Simulation summary

- Ta2MoVC4 (space group C2/m), -1% biaxial strain in the (001) plane: GGA-PBE average DOS within approximately ±0.2 eV of the Fermi level 0.356 states/eV per atom, strain energy E$_s$ 4.416 meV atom⁻¹, average of the two in-plane principal stresses (tension taken as positive) -7.094 GPa